First-principles data

Q: What does r2SCAN give for Li1 O1 S1 Y1 in No. 156?
A: The directionally averaged hole effective mass (harmonic mean) is 0.869 m0.

Q: What does PET-OMAD-S (machine-learned potential) give for ordered ZnS<sub>0.5</sub>Se<sub>0.5</sub> in No. 156?
A: The mean atomic volume is 20.8 Å³/atom.

Task: estimate the PBE+D3(BJ) result for Nb2 O10 Ta1 V1 in No. 6 (uniaxial strain ε = +0.75% along [100]).
Answer: strain energy E<sub>s</sub> 0.306 meV per atom and applied uniaxial stress (σ > 0 for tension) 1.171 GPa

Task: estimate the PBE result for Cr2 N5 Ti2 Zr1 in No. 160 (uniaxial strain ε = +3% along [0001]).
Answer: unit cell dimension a 3.038 Å, unit cell dimension c 37.22 Å, crystallographic density D<sub>x</sub> 6.046 g/cm^3, ⟨d<sub>NN</sub>⟩ 2.123 Å, minimum distance from Cr to its nearest neighbors 2.089 Å and distance from Cr to its farthest first-shell neighbor 2.119 Å

Task: estimate the PBE result for ordered InSb<sub>0.5</sub>As<sub>0.5</sub> in No. 156.
Answer: crystallographic density D<sub>x</sub> 5.413 g/cm^3, ⟨d<sub>NN</sub>⟩ 2.725 Å, unit cell dimension a 4.510 Å, unit cell dimension c 7.424 Å and mean In-site bond distance (CN = 4) 2.771 Å

Q: What does r2SCAN give for ordered Al<sub>0.8</sub>In<sub>0.2</sub>N in No. 166?
A: The mean atomic volume is 9.1 Å³/atom.

Task: estimate the r2SCAN result for HoAgS2 in I41/amd (remark: doubtful: it includes the strain energy of another functional's geometry).
Answer: formation energy per atom -1.61 eV/atom

Task: estimate the PBE result for C1 N3 Nb1 W3 in No. 8 ((001)-plane biaxial strain: -3%).
Answer: mean atomic volume 10.1 Å³/atom

Task: estimate the PBEsol result for HfV in P-6m2.
Answer: crystallographic density D<sub>x</sub> 10.66 g/cm^3, ⟨d<sub>NN</sub>⟩ 2.848 Å, unit cell dimension a 3.030 Å, unit cell dimension c 4.496 Å and mean Hf-site bond distance (CN = 12) 2.939 Å

Task: estimate the PBEsol result for HfTiGe2 in Amm2 (+3% shear strain between [001] and [100]).
Answer: calculated energy gap 0.00 eV

Q: What does PBE+D3 give for Al1 As1 B1 N1 in No. 187 (under 3 GPa)?
A: The mean atomic volume is 14.3 Å³/atom.

Task: estimate the SevenNet-l3i5+D3(BJ) (machine-learned potential) result for Ge1 Hf1 O7 Sc2 in No. 36.
Answer: formation energy per atom -2.90 eV/atom